## TiCu2Sb (P4/mmm)
r2SCAN results
unit-cell parameter a: 3.903 Å
cell parameter along the c axis: 4.019 Å
theoretical density: 8.047 g/cm3
mean nearest-neighbor separation: 2.760 Å

## Cr6PdPtN2 (Fm-3m)
r2SCAN results
unit-cell parameter a: 7.613 Å
theoretical density: 9.656 g/cm3
mean nearest-neighbor separation: 2.061 Å
shortest Pt–X distance (X in the first shell): 2.692 Å
distance from Pt to its farthest first-shell neighbor: 2.692 Å